ScSbSe3 [P63/m] was studied in r2SCAN+rVV10, where its ρ_calc equals 4.48 g/cm³, its energy relative to the most stable decomposition products equals 32 meV per atom and its atomisation energy per atom equals 4.11 eV per atom. Within DFT (r2SCAN), Li3AuZnGaAs3 [C2221] is found to have a theoretical energy band gap of 0.14 eV. Within DFT (r2SCAN), Cu3SiS4 [I-42m] is found to have a transparency bandwidth above the lowest plasmon energy of 0.00 eV, a spectral width of the hyperbolic region of 0.00 eV, a chroma C* of 10, a L* colour parameter of 45, an a* value of 1 and a CIE 1976 colour parameter b* of -10. Within r2SCAN+rVV10, Na2MgSi [P63/mmc] is found to have a mean atomic volume of 23.3 A^3/atom. AlLi2BS4 [I-4] was studied in DFT (r2SCAN), where its rigidity modulus equals 30 GPa and its Young's modulus E equals 78 GPa. Ga3O4 [C2/m] (compare: mixture) was studied in RPBE, where its V_RPBE equals 13.88 A^3/atom and its RPBE formation energy equals -1.605 eV per atom. Within DFT (r2SCAN), NbLiTeSe [P6_3mc] (temperature: 300) is found to have a lattice contribution to the c-axis thermal conductivity at 300 K from Boltzmann transport theory at the r2SCAN level of 1.51 W/m·K. Within strained cells' levels (r2SCAN, without spin-orbit coupling), ordered Hg0.25Cd0.75Sb0.75As0.5P0.75 [P1] is found to have a deformation potential Ξ of the conduction band of 2.2 eV. Within Ziman's formula (on r2SCAN's electron-phonon coupling, with PBEsol's spin-orbit correction), PtPd4Li5 [P-6m2] (spin-orbit: if heavy) is found to have a temperature coefficient of the phonon-limited resistivity at 300 K (r2SCAN, with any spin-orbit correction) of 0.368 % per K. Ir3AlGe3 [P41212] (temperature: 300) was studied in Boltzmann equation in r2SCAN, where its directionally averaged lattice contribution to the thermal conductivity at 300 K (DFT, r2SCAN) equals 2.74 W/m·K, its smallest principal value of the lattice thermal conductivity tensor at 300 K from the Boltzmann transport equation with r²SCAN equals 2.45 W/m·K, its r2SCAN Boltzmann-transport lattice thermal conductivity anisotropy (highest/lowest direction) at 300 K equals 1.18, its average frequency-normalised phonon broadening at 300 K at the r2SCAN level equals 1.9 % and its ratio of coherence conductivity κ_c to total lattice thermal conductivity κ_L at 300 K (BTE with the r2SCAN functional) equals 10.30 %. Within HSE06, on the structure from r2SCAN+rVV10, VMg3S4 [Pm-3m] is found to have a high-frequency dielectric constant ε_∞ of 5.43. IrYTeO6 [P312] (temperature: 300) was studied in Boltzmann equation in PET-MAD, on a structure that the potential relaxed and DFT didn't, where its direction-averaged lattice thermal conductivity at 300 K from the phonon BTE with a machine-learning interatomic potential equals 9.54 W/m·K, its highest principal lattice thermal conductivity at 300 K from the Peierls–Boltzmann equation with a machine-learned force field equals 10.84 W/m·K, its LTC in the most thermally resistive direction at 300 K from the phonon Boltzmann equation with MLIP force constants equals 6.93 W/m·K, its max-to-min anisotropy ratio of the phonon thermal conductivity at 300 K from BTE calculations with a machine-learned force field equals 1.56, its average lattice thermal conductivity without isotope scattering at 300 K from the Boltzmann transport equation with a machine-learned interatomic potential equals 9.59 W/m·K and its mean frequency-normalised phonon linewidth at 300 K from MLIP-based Boltzmann transport equals 1.04 %. Ga2CuNb (2 1 1) [P4/mmm] was studied in DFT (r2SCAN), where its specific surface energy equals 1.77 J/m^2. Within r2SCAN, for the best-conducting or the mean polarisation, Ta2Ti2MgN6 [C2] is found to have a lowest plasmon energy ħω_p (highest-conductivity or averaged polarization) of 1.71 eV. Within r2SCAN+U, MnNi3O4 [Pm-3m] is found to have a rigidity modulus of 94 GPa and a Young's modulus E of 243 GPa. Within Boltzmann equation in the hybrid HSE06, Ga3Co3O8 [R-3m] (temperature: 300) (remark: without scattering by spins) is found to have an average lattice thermal conductivity at 300 K from the Boltzmann transport equation (HSE06) of 29.13 W/m·K, a phonon thermal conductivity κ_ph at 300 K in the direction of poorest heat conduction, calculated with HSE06 of 28.6 W/m·K and a κ_ph anisotropy ratio (max/min, 300 K, HSE06-BTE) of 1.06.